DFT (PBEsol) gives Zr3Pt3ZnGa2 in Amm2, no. 38 (remark: doubtful: the cell and its end members may not have kept one structure) an energy of mixing ΔE_mix (reference states: ZrPtGa and ZrPtZn, both in space group P-62m) of -4.835 meV per atom.